When AlAgLa4 [P2_1/m] is calculated with DFT-r2SCAN, the mean atomic volume is 30.7 Å³ per atom.
We ran r2SCAN shifted to the HSE06 gap on ScBeKF6 [P2_1/m] and found that its principal refractive index at 589 nm (axis close to the bc-plane normal) is 1.47, its refractive index at 10° from [001] at a wavelength of 589 nm is 1.48 and its refractive index at 589 nm for light polarized along b is 1.49.
When InRuSc [Cmcm] is calculated with DFT-r2SCAN, the plasma energy ħω_p is 1.82 eV, the Fermi velocity v_F (rms) is 3.45 ×10⁵ m/s, the ρλ is 60.8 ×10⁻¹⁶ Ω m², the minimum plasma frequency is 1.58 eV, the ħω_p (max) is 2.02 eV and the resistivity scaling figure of merit ρλ for the best axis is 55.7 ×10⁻¹⁶ Ω m².
We ran DFT-r2SCAN on RaLa3Sc4O11(OH) [Pm] and found that its minimum oxygen–hydrogen bond distance d_min is 0.97 Å, its minimum scandium–oxygen bond distance d_min is 2.01 Å, its minimum lanthanum–oxygen bond distance d_min is 2.39 Å and its minimum radium–oxygen bond distance d_min is 2.63 Å.